Task: estimate the r²SCAN+D3(BJ)-ATM result for ordered YSe1.5S0.5 in P1.
Answer: energy of mixing from YS2 and YSe2 in the C2/m structure 18.85 meV/atom